We ran r²SCAN+rVV10 on orthorhombic V2B3 (space group Cmcm, #63) (partner: Cu(001)) and found that its work of adhesion to Cu(001) by r2SCAN+rVV10 is 3.30 J/m², its wetting ratio with Cu(001) by r2SCAN+rVV10 is 0.81 and its energy of the interface with Cu(001) by r2SCAN+rVV10 is 2.37 J/m².
When orthorhombic ScTaB3 (space group Cmcm, #63) is calculated with r²SCAN+rVV10, the work of adhesion to Cu(001) by r2SCAN+rVV10 is 3.88 J/m², the energy of the interface with Cu(001) by r2SCAN+rVV10 is 2.18 J/m² and the wetting ratio with Cu(001) by r2SCAN+rVV10 is 0.95.
When Er4Ir7Ga6 (space group Im-3m) is calculated with r²SCAN+rVV10, the work of adhesion to Cu(001) by r2SCAN+rVV10 is 3.12 J/m².
We ran r²SCAN+rVV10 on Sc5Ti3Mo2B14C3 (space group P3m1) (partner: Cu(001)) and found that its work of adhesion to Cu(001) by r2SCAN+rVV10 is 4.50 J/m².